Simulation summary

ZnInAlS4 in I-4, no. 82, (100) biaxial strain, ε_∥ = +3%, ε_⊥ = 0 by GGA-PBEsol (remark: without LO-TO splitting) → top optical phonon 421 cm⁻¹
B19 VPt by HSE (remark: without LO-TO splitting) → top optical phonon 253 cm⁻¹
Sc5InN6 in Pmmm, no. 47 by r²SCAN (remark: without LO-TO splitting) → top optical phonon 650 cm⁻¹
HfSe2 in Pbca, no. 61 by r²SCAN (remark: without LO-TO splitting) → top optical phonon 245 cm⁻¹
ordered In0.2Al0.8Sb in Imm2, no. 44, ε_biax = -1.5% in the (001) plane by GGA-PBEsol (remark: without LO-TO splitting) → top optical phonon 324 cm⁻¹
TiNb2MoN4 in P3m1, no. 156 by PET-OMat-S (machine-learned potential) (remark: without LO-TO splitting) → top optical phonon 611 cm⁻¹
BaSiO3 in R-3m, no. 166, (11-20) biaxial strain, ε_∥ = +2.4%, ε_⊥ = 0 by GGA-PBEsol (remark: without LO-TO splitting) → top optical phonon 751 cm⁻¹
ordered InSe0.75S0.25 in R3m, no. 160, at a pressure of 1.5 GPa by r2SCAN+D3(BJ) (remark: without LO-TO splitting) → top optical phonon 276 cm⁻¹